Simulation summary

formula, symmetry, functional, formation energy [eV per atom], experimental value
SiP2O7, P6_3/m, r2SCAN+rVV10, -2.54, -
Zn15Ge, P-6m2, r2SCAN+rVV10, 0.05, -
SnS, R3, r2SCAN+rVV10, -0.47, SnS (Pnma): formation enthalpy -100 kJ/mol (298 K)
Be9C3N2, Pnnm, r2SCANh, -0.59, -
CsSc2S3, P-3m1, PBEsol, -1.85, -
Sr3PtSn2O9, P2_1/c, r2SCAN, -2.21, -
CsLa4As2Te3, R-3m, r2SCAN, -1.81, -
Li2CdGeO4, P21, HSEsol, -1.84, -
Ni7RhCu7Zn13Ge4, P4mm, r2SCAN+rVV10, -0.16, -
Bi2Pt2AuTe4, P-3m1, r2SCAN+D4, -0.28, -
Co7Ni, Fm-3m, r2SCAN, 0.01, -
Pd8InB, P3m1, PBEsol, -0.31, -
RbScO2, I-42d, r2SCAN, -2.91, -
Ga4SbAsP2, Pmn2_1, r2SCAN+rVV10, -0.38, -
Ta6AlBi, P4mm, PBEsol, -0.04, -
Mn2InSbO6, P-1, r2SCAN+U, -1.92, -